First-principles data

| crystal | symmetry | theory | shortest Sc-Zn distance [Å] | shortest Zn-Zn distance [Å] |
|---|---|---|---|---|
| ScZn12 | I4/mmm, tetragonal | rev-vdW-DF2 | 3.068 | 2.556 |